AlIr2O6(10-10) surface (P321) by DFT (r2SCAN) (remark: on (10−10), with the saddle 0.27 eV below the gas) → r2SCAN E_act for surface dissociation of H2 (gas-phase initial state) 0 eV
SrPdAl6(001) surface (P4/mmm) by DFT (r2SCAN) (remark: on (001), next to Al and Sr) → r2SCAN E_act for surface dissociation of H2 (gas-phase initial state) 0.11 eV, kinetic barrier to dissociation of surface-bound H2 with the r2SCAN meta-GGA 0.17 eV, r²SCAN transition state energy for dissociative chemisorption of H2 0.11 eV
IrGe(011) surface (Pnma) by DFT (r2SCAN) (remark: on (011), nearest to Ir) → r2SCAN E_act for surface dissociation of H2 (gas-phase initial state) 0.092 eV, r²SCAN transition state energy for dissociative chemisorption of H2 0.09 eV
Sc6FeSb2(10-10) surface (P-62m) by the study of a molecule's splitting in DFT (r2SCAN, on a path from the gas that only a learned potential relaxed) (remark: on (10−10)) → r2SCAN E_act for surface dissociation of H2 (gas-phase initial state) 0 eV